At the PBEsol with spin-orbit coupling level, LaBiOS2 (P4/nmm) shows an inversion energy by PBEsol (negative if inverted) of 3.00 eV.

According to DFT (r2SCAN), Pd9Si2 (Pnma) has a formation energy of -0.45 eV per atom.

At the DFT (r2SCAN) level, an ordered CdSiSb0.5P1.5(201) slab (C2) shows a surface energy of 0.69 J/m².

At the DFT (r2SCAN) level, Sr2Mg3H10 (C2/m) shows a formation energy of -0.45 eV per atom.

At the DFT (r2SCAN) level, AgHg2GaS4 (I-42m) shows a volume of 23.7 Å³ per atom.

According to r2SCAN+rVV10, an ordered Cd0.2Zn0.8Se(101) slab (I-4m2) has a surface energy of 0.61 J/m².

At the DFT (r2SCAN) level, ZnTeO4 (F-43m) shows a formation energy of -0.96 eV per atom.

According to DFT (r2SCAN), K2Al2O(OH)6 (Aea2) has a bulk modulus of 34 GPa.

At the r2SCAN+rVV10 level, a Tl4SeI2(011) slab (Pbam) shows a surface energy of 0.28 J/m².

At the DFT (r2SCAN) level, Sc3OsC4 (Immm) shows a bulk modulus of 203 GPa.

At the DFT (r2SCAN) level, CaFe4Al8 (I4/mmm) shows a density of 4.13 g/cm³, an energy above competing phases of -25 meV/atom, a cohesive energy of 4.11 eV/atom and a states at Fermi level of 0.46 per eV per atom.

At the the RPA on a second structure type (on r2SCAN's orbitals) level, NiPdGe (P4/nmm) shows a relative energy of the half-Heusler form by the RPA of 239 meV per atom.

At the DFT (r2SCAN) level, Co4Al (I4/m) shows a bulk modulus of 183 GPa.

At the a photovoltaic cell's simulation (drift-diffusion, with HSE06's gap and AMSET on r2SCAN's bands) level, Cu2InGaS4 (I-42m) shows a cell efficiency under the lamp of 19.9 %, a fill factor under the lamp of 73 %, a short-circuit current per watt under the lamp of 469 mA/W and an open-circuit voltage under the lamp of 0.58 V.

According to DFT (r2SCAN), Mn3Co3Ga2 (R3m) has a net magnetic moment of 0.77 μB per atom.

According to r2SCAN+U, Mg2VF6 (P42/mnm) (remark: not an altermagnet) has a spin polarisation of a current along its best direction of 0.00 %, a largest altermagnetic splitting of 0.00 eV and a mean altermagnetic splitting of 0.000 eV.